Simulation summary

We ran r2SCAN+rVV10 with HSE06 band edges on the ZnSiAs2(110) (I-42d)/ZnSnP2(110) (I-42d) heterojunction (remark: not checked against measurements) and found that its valence-band edge of the film above that of the substrate is 0.21 eV and its conduction-band edge of the film above that of the substrate is 0.19 eV.
When the Sb2S3(100) (Pnma)/GaP(110) (F-43m) heterojunction is calculated with r2SCAN+rVV10 with HSE06 band edges, the valence-band edge of the film above that of the substrate is -0.64 eV and the conduction-band edge of the film above that of the substrate is -1.07 eV.
When the CuAlS2(110) (I-42d)/Sb2S3(101) (Pnma) heterojunction is calculated with r2SCAN+rVV10 with HSE06 band edges, the valence-band edge of the film above that of the substrate is 0.29 eV and the conduction-band edge of the film above that of the substrate is 1.64 eV.
When the LaCuOSe(102) (P4/nmm)/GaP(100) (F-43m) heterojunction is calculated with r2SCAN+rVV10 with HSE06 band edges, the valence-band edge of the film above that of the substrate is -0.21 eV and the conduction-band edge of the film above that of the substrate is 0.20 eV.
We ran r2SCAN+rVV10 with HSE06 band edges on the YCuS2(001) (Pnma)/GeSe(100) (Pnma) heterojunction and found that its valence-band edge of the film above that of the substrate is -1.06 eV and its conduction-band edge of the film above that of the substrate is 0.26 eV.
We ran r2SCAN+rVV10 with HSE06 band edges on the CdZnTe2(001) (P-4m2) [zincblende (100)]/InAs(100) (F-43m) heterojunction, lattice match 3 (remark: not checked against measurements) and found that its valence-band edge of the film above that of the substrate is 0.10 eV and its conduction-band edge of the film above that of the substrate is 1.34 eV.
We ran r2SCAN+rVV10 with HSE06 band edges on the WO3(001) (P4/nmm)/B6O(01-12) (R-3m) heterojunction and found that its valence-band edge of the film above that of the substrate is -1.85 eV and its conduction-band edge of the film above that of the substrate is -2.99 eV.
We ran r2SCAN+rVV10 with dielectric-dependent hybrid r2SCAN band edges on the CuInTe2(103) (I-42d)/AgAlTe2(103) (I-42d) heterojunction, lattice match 2 (remark: not checked against measurements) and found that its valence-band edge of the film above that of the substrate is 0.68 eV and its conduction-band edge of the film above that of the substrate is -0.83 eV.
We ran r2SCAN+rVV10 with HSE06 band edges on the SnF3(100) (Fm-3m)/AlSb(100) (F-43m) heterojunction and found that its valence-band edge of the film above that of the substrate is -2.85 eV and its conduction-band edge of the film above that of the substrate is -0.43 eV.
When the Ba2MgWO6(110) (Fm-3m)/BAs(110) (F-43m) heterojunction is calculated with r2SCAN+rVV10 with HSE06 band edges, the valence-band edge of the film above that of the substrate is -3.47 eV and the conduction-band edge of the film above that of the substrate is -0.93 eV.
When the Sc2S3(001) (Fddd)/HfO2(100) (P4_2/nmc) heterojunction is calculated with r2SCAN+rVV10 with HSE06 band edges, the valence-band edge of the film above that of the substrate is 2.45 eV and the conduction-band edge of the film above that of the substrate is -1.93 eV.
When the Sr2GeSe4(100) (Ama2)/MoO3(100) (Pnma) heterojunction is calculated with r2SCAN+rVV10 with HSE06 band edges, the valence-band edge of the film above that of the substrate is 2.49 eV and the conduction-band edge of the film above that of the substrate is 1.92 eV.
We ran r2SCAN+rVV10 with HSE06 band edges on the GaO2H(100) (Pnma)/Gd2O3(110) (Ia-3) heterojunction (remark: 4f levels left out) and found that its valence-band edge of the film above that of the substrate is -1.40 eV and its conduction-band edge of the film above that of the substrate is -1.26 eV.
We ran r2SCAN+rVV10 with HSE06 band edges on the La2O3(110) (Ia-3)/CdZnTe2(100) (P-4m2) [zincblende (110)] heterojunction and found that its valence-band edge of the film above that of the substrate is -1.32 eV and its conduction-band edge of the film above that of the substrate is 2.06 eV.
We ran r2SCAN+rVV10 with HSE06 band edges on P213 FeSi(110) on P42/nmc HfO2(100) and found that its valence-band edge of the film above that of the substrate is 3.36 eV and its conduction-band edge of the film above that of the substrate is -1.49 eV.
When the ZnSiAs2(100) (I-42d)/Ge(100) (Fd-3m) heterojunction, lattice match 3 is calculated with r2SCAN+rVV10 with dielectric-dependent hybrid r2SCAN band edges (remark: this method missed its lab check), the valence-band edge of the film above that of the substrate is -0.46 eV and the conduction-band edge of the film above that of the substrate is 0.70 eV.
We ran r2SCAN+rVV10 with HSE06 band edges on R-3c TeO3(01-12) on Pna21 CdP2(010) and found that its valence-band edge of the film above that of the substrate is -1.76 eV and its conduction-band edge of the film above that of the substrate is -0.74 eV.
When P4mm BaTiO3(100) on I4/mmm SnF4(001) is calculated with r2SCAN+rVV10 with HSE06 band edges, the valence-band edge of the film above that of the substrate is 4.35 eV and the conduction-band edge of the film above that of the substrate is 2.09 eV.
When the Cu3VS4(110) (P-43m)/LaCrO3(001) (Pnma) heterojunction is calculated with r2SCAN+rVV10 with HSE06 band edges, the valence-band edge of the film above that of the substrate is 0.71 eV and the conduction-band edge of the film above that of the substrate is -1.70 eV.
When R-3m RbLaO2(10-14) on Pbca PdS2(001) is calculated with r2SCAN+rVV10 with HSE06 band edges, the valence-band edge of the film above that of the substrate is -0.44 eV and the conduction-band edge of the film above that of the substrate is 3.40 eV.
When the MoSe2(0001) (P6_3/mmc)/BaTe2(100) (I4/mcm) heterojunction is calculated with r2SCAN+rVV10 with HSE06 band edges, the valence-band edge of the film above that of the substrate is -0.96 eV and the conduction-band edge of the film above that of the substrate is -0.63 eV.
We ran r2SCAN+rVV10 with HSE06 band edges on the PdSe2(001) (Pbca)/LaYO3(100) (Pnma) heterojunction and found that its valence-band edge of the film above that of the substrate is 2.08 eV.
When the NaHoS2(10-14) (R-3m)/YPtSb(110) (F-43m) heterojunction is calculated with r2SCAN+rVV10 with HSE06 band edges (remark: 4f levels left out), the valence-band edge of the film above that of the substrate is -2.67 eV and the conduction-band edge of the film above that of the substrate is -0.20 eV.
When the ZnSiAs2(100) (I-42d)/GaP(100) (F-43m) heterojunction, lattice match 2 is calculated with HSE06 (remark: not checked against measurements), the valence-band edge of the film above that of the substrate is 0.35 eV and the conduction-band edge of the film above that of the substrate is -0.17 eV.
We ran r2SCAN+rVV10 with HSE06 band edges on R-3c RhF3(10-14) on R-3 BaSnF6(01-12) and found that its valence-band edge of the film above that of the substrate is 2.82 eV and its conduction-band edge of the film above that of the substrate is -1.73 eV.
When C2/c Nb2O5(001) on P213 RuSi(110) is calculated with r2SCAN+rVV10 with HSE06 band edges, the valence-band edge of the film above that of the substrate is -3.34 eV and the conduction-band edge of the film above that of the substrate is 0.07 eV.
When the Ca2Ge(011) (Pnma)/LaAlO3(110) (Pm-3m) heterojunction is calculated with r2SCAN+rVV10 with HSE06 band edges, the valence-band edge of the film above that of the substrate is 4.60 eV and the conduction-band edge of the film above that of the substrate is 0.42 eV.
When the ZnGeAs2(100) (I-42d)/Ge(100) (Fd-3m) heterojunction, lattice match 2 is calculated with r2SCAN+rVV10 (remark: this method missed its lab check), the valence-band edge of the film above that of the substrate is -0.17 eV and the conduction-band edge of the film above that of the substrate is 0.06 eV.
We ran r2SCAN+rVV10 with HSE06 band edges on P4/nmm LaCuOSe(102) on P63/mmc K3Sb(10-11) and found that its valence-band edge of the film above that of the substrate is -0.75 eV and its conduction-band edge of the film above that of the substrate is 1.01 eV.
We ran r2SCAN+rVV10 with HSE06 band edges on the SnSb2Te4(0001) (R-3m)/TiS2(0001) (P-3m1) heterojunction and found that its valence-band edge of the film above that of the substrate is 0.44 eV and its conduction-band edge of the film above that of the substrate is 0.04 eV.
We ran r2SCAN+rVV10 with HSE06 band edges on the ZrO2(001) (P4_2/nmc)/HfGeO4(001) (I4_1/a) heterojunction and found that its valence-band edge of the film above that of the substrate is 0.22 eV and its conduction-band edge of the film above that of the substrate is -0.33 eV.
We ran r2SCAN+rVV10 with HSE06 band edges on the CaO(100) (Fm-3m)/Cu2ZnGeS4(001) (I-42m) heterojunction and found that its valence-band edge of the film above that of the substrate is -1.31 eV and its conduction-band edge of the film above that of the substrate is 2.34 eV.